1. CsMg4Ga4AlTe12 [P1]: r²SCAN density 4.58 g/cm3, crystal binding energy relative to isolated atoms 3.02 eV per atom
2. hexagonal Rh₂PtBi₂Sb [P6₃/mmc]: r2SCAN+rVV10 shear modulus 42 GPa, Young's modulus E 114 GPa
3. orthorhombic WMoP₂N₂ [Pmc2₁], Hᵢ center: the study of a defect (r2SCAN, against HSE06's band edges) ΔE_f of the defect at midgap under optimal growth conditions for its formation 2.15 eV
4. orthorhombic InAl₄N₅ [Cmc2₁]: HSEsol formation enthalpy -1.26 eV per atom